hydroxylated monoclinic HfO2(-111), with 2.3 terminal OH and 2.3 bridging OH per nm², band of the Hf-F stretch of F bonded to Hf and Mo (3 modes per cell) at the reacting site after the step O-H* + MoF6 → O-MoF5* + HF, 1.3 nm² cell; rev-vdW-DF2 (remark: other bonds also changed, which the equation doesn't show; the product may have lower forms); average interatomic distance in the bonds that stretch: 2.105 Å
a-SiO2 (4.1 OH/nm²), band of the symmetric C-H stretch of CH2 bonded to C and N (2 modes per cell) at the reacting site before the step O-H* + (O)2Hf(NEtMe)2* → (O)3Hf(NEtMe)* + HNEtMe (earlier: Hf(NEtMe)4 binds at O-H and loses NEtMe as HNEtMe, then the grafted group loses NEtMe as HNEtMe to another O-H), 1.5 nm² per periodic cell; rev-vdW-DF2 (remark: one small patch, and a learned potential made the glass); average interatomic distance in the bonds that stretch: 1.110 Å
β-Si3N4(0001) with NH2 and NH coverages of 6.0 and 6.0 nm⁻², band of the Si-N stretch of NH2 bonded to Si (mixed with the motion of the slab's own bonds; the higher in wavenumber of 2 such; 2 modes per cell) at the reacting site before the step N-H* + N-Hf(NH2)3* → (N)2Hf(NH2)2* + NH3 (earlier: HfCl4 binds at N-H and loses Cl as HCl, then NH3 replaces the grafted group's Cl with NH2, releasing HCl (three times)), 1.5 nm² per periodic cell; rev-vdW-DF2; average interatomic distance in the bonds that stretch: 1.734 Å
bare Ir(111), band of the antisymmetric Ru-C stretch of CH bonded to two C and Ru (the lower in wavenumber of 2 such; one mode per cell) at the reacting site after the step Ru(EtCp)2 → C14H17Ru* + H* (Ru(EtCp)2 dissociates at a C-H bond of an ethyl's CH3), 1.0 nm² cell; r2SCAN+rVV10 (remark: the product may have lower forms); average interatomic distance in the bonds that stretch: 2.181 Å; Cartesian interatomic force constant along the bond: 6.4 eV/Å²